DFT results

- amorphous InGaZnO4 of low density (5.24 g/cm³), O atom (bonded to 3 Ga; 3.57 Å from the defect) at interstitial H (charge -1; as H on metal; nearest metals In at 1.9 Å, In at 2.1 Å, Ga at 3.1 Å, Ga at 3.1 Å and Zn at 3.4 Å): r2SCAN (remark: not checked against measurements; a learned potential made the glass; usually not the lowest form at this charge; without the cell's charged background, about 0.2 eV higher per unit of positive charge; with the core hole its sign may differ) ΔE_B(O 1s, initial state) with respect to the pristine-film O average 0.73 eV, initial-state O 1s core-level binding energy shift relative to the same atom in the defect-free structure 0.13 eV